DFT results

Compound & Symmetry & System & measured & Method & Remark & Calculated band-gap energy [eV] \\
\hline
Sn7S2Se2Te3 & R-3m & on the lattice of Pb7S2Se2Te3 & - & HSE06 & - & 0.17 \\
PdKCsCl$_4$ & Pmmm, no. 47 & (001)-plane biaxial strain: +3% & - & BEEF-vdW & - & 1.48 \\
ZrNi6Al & P4/mmm & at 4 GPa & - & HSE06 & - & 0.00 \\
SrPbTi2O6 & Pmm2 & - & Pb0.5Sr0.5TiO3 (alloy): optical gap 3.55 eV (film) & PBEsol & - & 2.08 \\
TaWSe2Te2 & P-6m2 & - & - & HSE06 & doubtful: a missing or small moment may come from starting with too little spin, or none & 0.00 \\
InPO$_2$ & R$\bar{3}$m, no. 166 & - & - & r2SCAN & - & 0.00 \\
NbSrO$_3$ & Imma, no. 74 & - & - & HISS & - & 0.00 \\
RuSrTeO$_6$ & P312, no. 149 & pressurized to 10 GPa & - & HSE06 & - & 1.85 \\
ramsdellite titanium dioxide & Pnma, no. 62 & (100)-plane biaxial strain: +2.4% & unstrained TiO2 (phase not stated): band gap 3.05 eV (at T above 800 K) & DD-RSH-CAM & - & 5.14 \\
GaZn$_2$Y$_3$ & P$\bar{3}$m1, no. 164 & - & - & HSE06 & - & 0.00 \\
AlGa$_3$As$_2$P$_2$ & Pmm2, no. 25 & - & - & M06 & - & 2.61 \\
SnMn$_2$Se$_4$ & Cmmm, no. 65 & - & - & TM & - & 0.00 \\
LaPbSbO6 & P312 & at 20 GPa & - & GW (G₀W₀@HSE06) & - & 4.88 \\
CdRb$_2$O$_2$ & I4/mmm, no. 139 & - & - & WC & - & 1.66 \\
HfO$_2$ (hafnium oxide) & Pca2$_1$, no. 29 & (001)-plane biaxial strain: -2% & unstrained HfO2 (phase not stated): band gap 6.0 eV & r2SCAN0 & - & 7.17 \\
MgPb$_2$S$_2$Se & P$\bar{3}$m1, no. 164 & - & - & GLLB-SC & - & 1.03 \\